DFT results

Task: estimate the SevenNet-l3i5 (machine-learned potential) result for RbBiSe2 (R-3m, no. 166).
Answer: Hill shear modulus 14.05 GPa, Hill-averaged Young's modulus 35.75 GPa, single-crystal elastic constant C11 47.64 GPa, single-crystal elastic constant C12 15.69 GPa, single-crystal elastic constant C13 16.79 GPa and single-crystal elastic constant C33 42.20 GPa